Calculated properties

Task: estimate the ωB97M-V/SMD//B3LYP-D4 result for the oxidation of the Ge–H bond in the SiGe cluster model Ge(SiH₃)(OH)₂–H by H₂O₂ in aqueous solution (one-step oxidation, [etchant] = 1 M, 3 extra explicit H2O) (remark: this method missed its lab check; B3LYP-D4 and ωB97M-V disagree, so the saddle may be misplaced; probably too high, as this functional overestimates saddles with a long O-O bond; ωB97M-V's barriers for Ge and SiGe are far above those from measured etch rates).
Answer: Gibbs energy barrier at 25 °C (largest rise from the reactants or any minimum reached first) 162.2 kJ/mol, log10 of the Eyring rate per bond in s⁻¹ (25 °C, 1 mol/L of etchant) -15.6 and log10 of the second-order Eyring rate constant per bond in L mol⁻¹ s⁻¹ (25 °C, dilute limit) -15.6

Task: estimate the detailed balance with unit sticking on optB88-vdW//rev-vdW-DF2 result for CH2CCH2 adsorbed on Si-terminated MnP-type RhSi(011) (axes b < a < c) (remark: the same calculation in rev-vdW-DF2 missed its lab check on binding energies).
Answer: log10 of the desorption rate constant in s⁻¹ (200 °C) -0.1, log10 of the desorption rate constant in s⁻¹ (300 °C) 3.1 and log10 of the desorption rate constant in s⁻¹ (400 °C) 5.3

Task: estimate the DFT-HSE06 result for Clᵢ in magnesium oxide (remark: a lower state may be missing; the guest may have taken a host atom's site; the host's gap may be too narrow; this method missed its lab check).
Answer: transition level above valence band (+1/-1) 4.53 eV and transition level below conduction band (+1/-1) 2.01 eV

Task: estimate the r2SCAN+rVV10 on rescaled PBEsol geometries result for the (9 9 2̄) facet of tungsten (Im3̄m) (off-cut from (110), not reconstructed) (remark: not checked against measurements).
Answer: surface energy 4.10 J/m2

Task: estimate the DFT-HSE06 result for Va_Al–Be_Al in aluminum nitride (net magnetization 1 μB (q = +1), 0 μB (q = 0), metastable geometry for q = +1) (remark: the same atoms are lower as another defect; may be a broken-symmetry spin state; the spin is unsure; from an extrapolated curve; such barriers missed their lab check, and real ones can be far lower).
Answer: classical capture barrier from the configuration-coordinate curves (hole capture at charge 0) 0.07 eV and Marcus capture barrier (hole capture at charge 0) 0.05 eV

Task: estimate the transition-state theory on ωB97M-V//r2SCAN+rVV10 result for HCOOH adsorbed on amorphous SiO₂ with 4.1 OH/nm² (lateral cell area 1.45 nm², under 10 Pa of gas) (remark: not checked against measurements; one patch of a glass that a learned potential made; the slab has a lower form).
Answer: log10 of the equilibrium fractional coverage by the intact molecule, ignoring reactions (250 °C) -5.5

Task: estimate the non-spin-polarized r2SCAN+rVV10//rev-vdW-DF2 result for bond scission in COOH* to give CO* and OH* on the IrSi(011) facet (remark: the same calculation in rev-vdW-DF2 missed its lab check; these minima needn't be the lowest).
Answer: forward barrier from the local minimum just before the transition state 0.573 eV and reverse barrier from the local minimum just after the transition state 1.980 eV

Task: estimate the DFT-r2SCAN result for F on O's site in amorphous InGaZnO4 (cooled at 3 K/ps) (charge -1, as a fluoride ion, with two electrons trapped near it, with F bonded to Zn at 2.10 Å, In at 2.13 Å, In at 2.53 Å) (remark: a learned potential made the glass).
Answer: highest harmonic wavenumber of the defect's atoms, with the host held 379 cm-1 and Bader charge of that F -0.80 e

Task: estimate the RPBE//r2SCAN+rVV10 result for the reaction O-GaEt2* + H2O → O-GaEt(OH)* + C2H6 (co-reactant's ligand exchange; following O-H* + GaEt3 → O-GaEt2* + C2H6; the grafted Ga is bonded to one O and one OH of the surface) on hydroxylated wurtzite ZnO(0001) with 5.6 bridging OH/nm² (in-plane supercell area 1.08 nm²) (remark: r2SCAN+rVV10 missed its lab check on barriers; a higher saddle may lie on the way; the barrier may be largely the molecule's release from another site; the polar slab has an unscreened field; the saddle covers only a later part of the step).
Answer: activation barrier (from the adsorbed state) 1.33 eV, transition-state energy (relative to the separated reactants) 0.54 eV and reverse barrier (from the adsorbed products) 1.66 eV

Q: What does HISS give for O interstitial in an amorphous Ga-Zn mixed oxide (Ga:Zn = 2:1 by moles of metal) (relative to (1/2)O₂ with E_F at the CB minimum, site whose relaxed q = 0 state is a peroxy group, bonds in Å: first O to Ga 1.89 and Zn 2.22, second O to Ga 1.86 and Zn 2.05) (remark: a learned potential made the glass; not checked against measurements, and a related check on crystals missed; a single hole may be bound too weakly; one site in one model)?
A: The formation energy (charge -1) is -0.58 eV.

Q: What does PBEsol ΔSCF on r2SCAN+rVV10 geometries give for a surface Ir atom (bonded to H and 9 Ir, and to C of the adsorbate; 0.1 Å above the adsorbate-free surface's top heavy atom) beside intact adsorbed (1,3-cyclohexadiene)(methylcyclopentadienyl)iridium on pristine iridium (111) substrate (adsorption density 0.98 nm⁻²) (remark: its lab check passed, but had no case like this; partly dissociated, with a bond stretched by over 18%)?
A: The core-level Ir 4f7/2 binding energy (from the Fermi level, calibrated to one measured line) is 60.58 eV and the core-level Ir 4f7/2 binding-energy shift (relative to the substrate's own line) is -0.23 eV.

Q: What does scalar-relativistic r2SCAN give for an isolated Tc⁰–Rh⁰ atom pair (most stable electronic state found within the spin-unrestricted approach)?
A: The net number of unpaired spins (0.9 Å apart) is 4, the net number of unpaired spins (1 Å apart) is 4, the net number of unpaired spins (1.1 Å apart) is 2, the net number of unpaired spins (1.2 Å apart) is 2, the net number of unpaired spins (1.3 Å apart) is 2 and the net number of unpaired spins (1.8 Å apart) is 4.

Task: estimate the DFT-r2SCAN result for an O atom (neighbours Ga at 1.88 Å (which has 5 O), In at 2.09 Å (5 O), In at 2.23 Å (6 O)) in a-In–Ga–Zn–O with cation ratio In:Ga:Zn = 2:2:1 (defect-free quenched configuration #1) (remark: not checked against measurements; a learned potential made the glass).
Answer: initial-state O 1s binding-energy shift (relative to its element's mean in the defect-free film) -0.37 eV

Task: estimate the rev-vdW-DF2//r2SCAN+rVV10 result for PH₃ on the mono-H-terminated diamond(100)-(2×1) surface, one H per dimer atom (adsorbed as the whole molecule, 0.99 per square nanometre) (remark: not checked against measurements).
Answer: adsorption energy (negative if bound) -0.15 eV

Q: What does transition-state theory on HSE06-D3(BJ)//r2SCAN+rVV10 give for the reaction [C6H6N]* + HfCl4 → Cl* + [C6H6N]HfCl3 at a full inhibitor layer of aniline (bound by aniline + OH* → C6H6N* + H2O; 4.2 per nm²) on Cu₂O(100) with bridging OH at an areal density of 5.6/nm², standing in for copper's native oxide (lateral cell area 1.43 nm², under 10 Pa of gas) (remark: not checked against measurements; from a constrained structure, not a true saddle; with estimated vibrations)?
A: The Arrhenius activation energy of the reaction from the adsorbed state (250 °C) is 1.53 eV, the log10 of the rate constant of the reaction from the adsorbed state in s⁻¹ (250 °C) is -2.2 and the log10 of the reaction probability per collision (250 °C) is -14.4.

Q: What does rev-vdW-DF2 give for 6-atom silver cluster on an unsupported MoS₂ monolayer with one out of 16 upper-layer S atoms missing (putative global minimum, unreacted with the surface) (remark: the same calculation in r2SCAN+rVV10 missed its lab check; each separated part has a vacancy of its own)?
A: The binding energy per atom against isolated adatoms (positive if bound) is -0.42 eV, the energy to detach one atom as an isolated adatom is -0.31 eV, the energy to split into adsorbed clusters of 4 and 2 atoms is 0.35 eV and the energy to split into adsorbed clusters of 3 and 3 atoms is -0.43 eV.

Task: estimate the ωB97M-V/SMD//B3LYP-D4 with 12 explicit outer waters and a learned potential's vibrations result for the aqueous conversion of [Ni(C6H5O2)(H2O)4]⁺ (octahedral, triplet, ligand bound by 1 phenolic O and 1 phenolic OH, protonated at coordinated phenolic O) to [Ni(C6H5O2)(H2O)5]⁺ (octahedral, triplet, ligand bound by 1 phenolic O, protonated at phenolic O) (balanced by liquid water; ligand, in any protonation state: catecholate) (remark: not checked against measurements; unsure by about 10 kJ/mol).
Answer: standard Gibbs energy change at 25 °C 4.0 kJ/mol

Q: What does DFT-r2SCAN give for an O atom (bonded to 3 Ga; 2.85 Å from the defect) at an O vacancy (charge +2; the missing O was bonded to 1 In and 3 Ga; nearest metals Ga at 2.2 Å, In at 2.3 Å, Ga at 2.5 Å, Ga at 2.6 Å and Ga at 3.0 Å) in amorphous In-Ga-Zn oxide (In:Ga:Zn = 1:3:2) (remark: such values missed their lab check; a learned potential made the glass)?
A: The quadrupole coupling C_Q of ¹⁷O is 6.12 MHz and the field-gradient asymmetry η is 0.29.

Task: estimate the HSE06 on r2SCAN geometries result for a Zn atom (bonded to 3 O and 1 H; to 4 O without the defect; 1.94 Å from the defect) at an O vacancy holding two H (charge +2; as one H on metal and a hydroxyl; the missing O was bonded to 1 In, 1 Ga and 2 Zn; nearest metals Ga at 1.8 Å, Zn at 2.1 Å, In at 2.5 Å, Zn at 2.9 Å and Zn at 3.5 Å) in a-In–Ga–Zn–O with cation ratio In:Ga:Zn = 4:2:3 (remark: such values missed their lab check; a learned potential made the glass).
Answer: quadrupole coupling C_Q of ⁶⁷Zn -41.0 MHz

Q: What does ωB97X-D3(BJ) give for gaseous SnCl3(NMe2)⁻ (doublet, anion of: trichloro(dimethylamido)tin)?
A: The largest Cl-Sn-N angle is 97 degrees.

Q: What does ωB97M-V//ωB97X-D3(BJ) give for the gas-phase dissociation CClBr⁺ → CCl⁺ + Br (remark: not checked against measurements)?
A: The dissociation energy at 0 K is 2.37 eV.

Q: What does ωB97M-V//ωB97X-D3(BJ) give for the gas-phase dissociative ionization e⁻ + Sn(OMe) → Sn + OCH3⁺ (rearranged) + 2 e⁻ (remark: not checked against measurements; an atom's spin-orbit lowering may be too small)?
A: The thermochemical threshold energy at 0 K is 10.26 eV.

Task: estimate the HISS result for O interstitial near the amorphous SiO₂/amorphous InGaZnO₄ interface (1.7 Å into the amorphous InGaZnO4 from interface 2, bonded to 1 O at charge +2, bonded to 1 Ga + 1 In + 1 Zn at charge -2) (remark: one site in one model; a metastable level in HSE06; not converged with the cell's size; the same calculation in HSE06 missed its lab check).
Answer: transition level above valence band of amorphous InGaZnO4 (-1/-2) 1.93 eV

Q: What does unimolecular rate theory on ωB97M-V//PBE0-D3(BJ) give for gaseous AlCp (10 Pa in 100 Pa N₂) (remark: this method missed its lab check on main-group rates)?
A: The log10 of an upper bound on the total one-step unimolecular decomposition rate in s⁻¹ (100 °C) is -38.2, the log10 of an upper bound on the total one-step unimolecular decomposition rate in s⁻¹ (200 °C) is -26.3, the log10 of an upper bound on the total one-step unimolecular decomposition rate in s⁻¹ (300 °C) is -18.6, the log10 of an upper bound on the total one-step unimolecular decomposition rate in s⁻¹ (400 °C) is -13.2 and the temperature at which an upper bound on the total one-step unimolecular decomposition rate reaches 0.01 s⁻¹ is 780 °C.

Task: estimate the RPBE//rev-vdW-DF2 result for the reaction SiBrCl2* → SiCl2* + Br* on Si-terminated Mo5Si3(110).
Answer: activation barrier from the adsorbed reactant 0.08 eV

Task: estimate the rev-vdW-DF2 result for the reaction Co(CH3C(CH2)CH3)(tmeda)Cl* → Co(tmeda)Cl* + CH3C(CH2)CH3* on Al/Co-terminated CoAl(110) (tmeda: tetramethylethylenediamine) (remark: this method puts whole depositions too far uphill; a bond is so stretched that an adsorbate may be little more than its pieces).
Answer: reaction energy (each species adsorbed separately) -1.09 eV

Q: What does ωB97M-V/SMD//B3LYP-D4 give for hydrolysis of the B-O bond in BF₂-OSi(OH)₃ (a borosilicate glass cluster model) by water in aqueous solution (associative pathway in pure water, 3 extra explicit H2O) (remark: this method missed its lab check)?
A: The gas-phase electronic part of the Gibbs energy barrier at 25 °C is 45.9 kJ/mol, the continuum solvation part of the Gibbs energy barrier at 25 °C is 4.7 kJ/mol, the zero-point part of the Gibbs energy barrier at 25 °C is -4.5 kJ/mol, the thermal enthalpy part of the Gibbs energy barrier at 25 °C is 1.8 kJ/mol and the entropic (-TΔS) part of the Gibbs energy barrier at 25 °C is -4.5 kJ/mol.

Task: estimate the B2GP-PLYP-D3(BJ)//ωB97X-D3(BJ) result for the gas-phase dissociative electron attachment e⁻ + Si(nBu)Cl2 → SiCl2⁻ + nBu (remark: not checked against measurements).
Answer: thermochemical threshold energy at 0 K 0.79 eV

Q: What does DFT-HSE06 give for an O vacancy near the interface of amorphous Al2O3 on amorphous InGaZn4O7 (6.7 Å into the amorphous InGaZn4O7 from interface 2, at a site bonded to 1 Ga + 1 In + 1 Zn) (remark: one site in one model; a metastable level; the glass itself may hold the carrier; not converged with the cell's size; a lower structure may be missing; this method missed its lab check)?
A: The transition level above valence band of amorphous InGaZn4O7 (+2/+1) is 2.09 eV, the transition level below conduction band of amorphous InGaZn4O7 (+2/+1) is 0.38 eV, the transition level above valence band of amorphous Al2O3 (+2/+1) is 2.38 eV and the transition level below conduction band of amorphous Al2O3 (+2/+1) is 3.06 eV.

Task: estimate the PBEsol + Landauer transport result for Al at the Σ7 (321)[-111] symmetric tilt grain boundary in fcc Cu (substituting for Cu, 4.18 solute atoms per nm²) (remark: the same calculation in r2SCAN missed its lab check on pure metals' clean boundaries; may not be converged).
Answer: specific resistance added to the clean boundary's 0.035 fΩ m², specific resistance 0.190 fΩ m², mean electron reflection probability 17.9 % and Landauer conductance per area 0.9405 ×10¹⁵ S/m²

Task: estimate the r2SCAN+rVV10 result for a neutral Pb atom on Si's site in H-terminated Si(001)-(2×1) (A_cell = 2.36 nm²).
Answer: Hirshfeld charge of the Pb atom (in the top atomic layer) 0.15 e, Hirshfeld charge of the Pb atom (in the second atomic layer) 0.08 e, Hirshfeld charge of the Pb atom (in the third atomic layer (between the dimer rows)) 0.08 e, Hirshfeld charge of the Pb atom (in the third atomic layer (under a dimer row)) 0.08 e, Hirshfeld charge of the Pb atom (in the fourth atomic layer (between the dimer rows)) 0.08 e and Hirshfeld charge of the Pb atom (in the fourth atomic layer (under a dimer row)) 0.07 e

Task: estimate the PBE0-D3(BJ)//ωB97X-D3(BJ) result for the gas-phase reaction e + LaCl → Cl⁺ + La + 2e (remark: not checked against measurements; includes a large, rough spin-orbit shift; a ground state's spin is unsure; an atom's spin-orbit lowering may be too small).
Answer: thermochemical threshold energy at 0 K 18.06 eV